Calculated properties

crystal  symmetry  theory  remark  highest zone-center phonon frequency [cm⁻¹]
InGa2Sn  P4/mmm  HSE06  without LO-TO splitting  125